First-principles data

[PBEsol] I2O5 (P2_1/c), +3% biaxial strain in the (010) plane: volume = 15.7 Å^3/atom
[r2SCAN] Rh2O3 (R-3c) (remark: without LO-TO splitting): top zone-centre optical mode = 627 1/cm
[PBEsol] YSc2InN4 (P2/m), +3.6% biaxial strain in the (001) plane, other dimensions held: computed band gap = 0.69 eV
[r2SCAN] AuPS4 (I-4): shear modulus (VRH average) = 13.09 GPa, Hill-averaged Young's modulus = 33.70 GPa, single-crystal elastic constant C11 = 67.60 GPa, single-crystal elastic constant C12 = 5.28 GPa, single-crystal elastic constant C13 = 27.05 GPa, single-crystal elastic constant C33 = 23.73 GPa
[PBE] Hf2S (P6_3/mmc), at 4 GPa: volume = 18.9 Å^3/atom
[r2SCAN+rVV10] MnBr2 (C2/m), +0.8% biaxial strain in the (001) plane: volume = 26.8 Å^3/atom
[PBE] Fe3Pt2Co3 (P-4m2), +1% biaxial strain in the (001) plane, other dimensions held: ⟨dNN⟩ = 2.614 angstrom, minimum first-shell distance around Pt = 2.607 angstrom, maximum distance from Pt to its first-shell neighbors = 2.663 angstrom
[PW91] diamond cubic Sn, +1.6% uniaxial strain along [001]: average DOS within approximately ±0.2 eV of the Fermi level = 0.068 states/eV per atom